DFT results

Q: What does r²SCAN give for TaZn₈Zr₃ (space group R3m, rhombohedral)?
A: The K_0 is 125 GPa.